Calculated properties

Y₂HfP₃ (I4/mmm) by rMS-RPBEl => mean density of states in a window of roughly ±0.2 eV centred on E_F 0.237 states/eV per atom